Simulation summary

According to HSE06, the point defect Mn_Si in Si-I (lowest-energy configuration for each charge state) (remark: a charge isn't stable at this strain) has a (+1/0) transition level above the valence band maximum under -2% biaxial (001) in-plane strain, for the lowest-energy orientation of -0.009 eV.